DFT results

1. YVO4 [I41/amd], Ir substituting for V, 1 in 6: DSH+SOC calculated largest energy gap near the Fermi level 3.890 eV, calculated ε(lowest unoccupied) − ε(highest occupied) 3.890 eV [experimental value: undoped YVO4 (I41/amd): band gap = 3.5 eV (host of activated phosphor)]
2. GaAl3As2P2 [Pm], neutral V(As) (next to 4 Al), simulation box of 32 atoms: LAK calculated largest energy gap near the Fermi level 0.577 eV, calculated ε(lowest unoccupied) − ε(highest occupied) 0.394 eV
3. Ge11Si5 [Cm]: DFT (r2SCAN) calculated largest energy gap near the Fermi level 0.701 eV, calculated ε(lowest unoccupied) − ε(highest occupied) 0.701 eV
4. MnNiSe2O8 [P-3m1]: hybrid DFT (HSE06) (remark: not the ground state) calculated largest energy gap near the Fermi level 3.862 eV, calculated ε(lowest unoccupied) − ε(highest occupied) 3.862 eV, maximum atom-resolved spin moment 4.564 μB